First-principles data

Co$_3$Ir$_2$Rh (#156), (11-20) slab, 7.9 Å thick by SOGGA (remark: doubtful: it includes the strain energy of another functional's geometry) -> surface energy σ 2.97 J m⁻²
CoFeZn (#107), (110) slab, 10.1 Å thick by PBEsol -> surface energy σ 2.03 J m⁻²
BeHgS$_2$ (#160), (11-20) slab, 9.3 Å thick by MACE-MPA-0 (machine-learned potential) -> surface energy σ 0.03 J m⁻²
AgCoF$_4$ (#65), (010) slab, 10.9 Å thick by r²SCAN (remark: not the ground state) -> surface energy σ 0.23 J m⁻²
Mn$_4$NbW (#164), (10-10) slab, 4.1 Å thick by PBEsol (remark: doubtful) -> surface energy σ 3.53 J m⁻²
HfZrCoSi2 (C2/m), (010) surface, 5.8 Å film by PET-OMat-S (machine-learned potential) -> surface energy σ 2.25 J m⁻²
C$_3$Cr$_2$Y$_2$ (#12), (010) slab, 5.0 Å thick by r²SCAN -> surface energy σ 2.19 J m⁻²
Ca$_2$Pd$_3$Sc (#123), (110) slab, 9.5 Å thick by HSE06 (remark: doubtful: it includes the strain energy of another functional's geometry) -> surface energy σ 0.78 J m⁻²
Al$_3$Cu$_3$Ir$_2$ (#156), (11-20) slab, 8.3 Å thick by HSE06 (remark: doubtful: it includes the strain energy of another functional's geometry) -> surface energy σ 1.63 J m⁻²
Cu3Si2 (R-3m), (0001) surface, 9.8 Å film by MACE-MPA-0 (machine-learned potential) -> surface energy σ 1.29 J m⁻²
BaMg$_2$Si$_2$ (#139), (100) slab, 11.5 Å thick by r2SCAN+SOC -> surface energy σ 0.97 J m⁻²
AlCo$_2$Zr$_2$ (#71), (010) slab, 13.0 Å thick by SevenNet-l3i5 (machine-learned potential) -> surface energy σ 2.01 J m⁻²
BPd$_6$Zn$_2$ (#225), (111) slab, 18.3 Å thick by PET-MAD-S 1.6 (machine-learned potential) -> surface energy σ 1.40 J m⁻²
Ga3Al2P2Sb3 (R3m), (11-20) surface, 6.2 Å film by PET-OMat-S (machine-learned potential) -> surface energy σ 0.50 J m⁻²
As$_2$In$_5$N$_2$Sb (#8), (010) slab, 4.0 Å thick by PET-MAD-S 1.6 (machine-learned potential) -> surface energy σ 0.39 J m⁻²
zirconium(IV) telluride (#12), (010) slab, 11.6 Å thick by optB88-vdW (remark: doubtful: it includes the strain energy of another functional's geometry) -> surface energy σ 0.90 J m⁻²
Zn3S2Se (P31m), (10-10) surface, 5.8 Å film by Stillinger-Weber (force field) -> surface energy σ 1.06 J m⁻²
CuK$_2$NbS$_4$ (#70), (100) slab, 5.5 Å thick by PBEsol -> surface energy σ 1.03 J m⁻²
KLaNb$_2$O$_6$ (#121), (100) slab, 8.5 Å thick by PBEsol -> surface energy σ 1.26 J m⁻²
Al$_2$SSi (#122), (110) slab, 3.9 Å thick by r²SCAN -> surface energy σ 0.64 J m⁻²
Hg$_3$STe$_2$ (#44), (010) slab, 20.1 Å thick by Stillinger-Weber (force field) -> surface energy σ 0.45 J m⁻²
GaSn2Sb (I-42d), (110) surface, 6.7 Å film by MACE-MPA-0 (machine-learned potential) -> surface energy σ 0.44 J m⁻²
Al$_4$Mo (#87), (100) slab, 16.4 Å thick by PBEsol -> surface energy σ 1.96 J m⁻²
AsSZr (#71), (100) slab, 3.6 Å thick by PBEsol -> surface energy σ 1.04 J m⁻²